derived from diffusion Monte Carlo on cohesion (with LDA's fixed nodes) and from the RPA on formation and cohesion (on r2SCAN's orbitals) run on orthorhombic BaSeF [Cmce, orthorhombic] finished: cohesive-energy deficit in the random-phase approximation (RPA) = 0.20 eV atom⁻¹
r2SCAN+rVV10 run on monoclinic Ge₂Se₃ [P2₁/c, monoclinic] finished: magnetic moment = 0.00 μB/atom
optB86b-vdW run on tetragonal Cu₆BaAs₂ [P4/mmm, tetragonal] finished: formation energy per atom = -0.29 eV atom⁻¹
spin-polarised G0W0@HSE06 (with r2SCAN+U's spin-orbit coupling added) run on tetragonal GeVO₄ [I4₁md, tetragonal] finished: CBM spin splitting (G0W0+SOC, HSE06 starting point) = 0.00 eV, G0W0(HSE06) quasiparticle gap including SOC = 3.12 eV, offset of the lowest unoccupied d level above the conduction band edge from HSE06-based G₀W₀ including spin-orbit coupling = 0.00 eV
r2SCAN+U+rVV10 run on tetragonal FeSr₂O₃Br [P4/nmm, tetragonal] finished: formation energy per atom = -2.58 eV atom⁻¹
r²SCAN run on cubic Sr₆P₃N [Ia3̄, cubic] finished: formation energy per atom = -1.05 eV atom⁻¹
r2SCAN+rVV10 run on triclinic Rb₂Sb₄S₇ [P1̄, triclinic], (101̄) slab finished: surface energy γ = 0.18 J/m²
r²SCAN run on hexagonal InPdDy [P6̄2m, hexagonal], (303̄2) slab finished: work function = 3.71 eV
r²SCAN run on half-Heusler RhThSb finished: modulus of rigidity (G) = 47 GPa, elastic modulus (E) = 125 GPa
diffusion Monte Carlo on cohesion (with LDA's fixed nodes) run on rhombohedral Y₂S₃ [R3̄c, rhombohedral] finished: cohesive energy E_coh from diffusion quantum Monte Carlo = 5.90 eV atom⁻¹; vs experiment: Y2S3 (P21/m): cohesive energy 5.91 eV per atom (heats of formation)
r²SCAN run on defect chalcopyrite HgGa2S4 [I-4] finished: magnetic moment = 0.00 μB/atom
r2SCAN+rVV10 run on chalcopyrite GaCuTe₂ finished: ρ = 6.00 g/cm³, formation energy with respect to competing phases = -33 meV/atom, cohesive energy = 3.36 eV atom⁻¹; vs experiment: density 5.99 g/cm³ (chalcopyrite), cohesive energy 3.239 eV per atom (heat of atomization)
r²SCAN run on monoclinic SnAu₂MgS₄ [P2, monoclinic], (100) slab (remark: perhaps lowered by a distortion) finished: surface energy γ = 0.25 J/m²
PBEsol+DMFT at 600 K, paramagnetic run on tetragonal VTa₂O₆ [P4₂/mnm, tetragonal] finished: largest instantaneous local magnetic moment along one axis from DMFT = 2.99 μ_B, maximum single-axis long-lived local moment of the paramagnetic phase from DMFT = 2.89 μ_B, E_g (DMFT, paramagnetic) = 2.2 eV
r2SCAN+U+rVV10 run on monoclinic CuNa₄O₃ [Cc, monoclinic] finished: ρ = 2.97 g/cm³, formation energy with respect to competing phases = 39 meV/atom
r²SCAN run on orthorhombic Al₄CO₄ [Cmc2₁, orthorhombic] finished: ρ = 2.74 g/cm³, formation energy with respect to competing phases = -2 meV/atom, cohesive energy = 6.21 eV atom⁻¹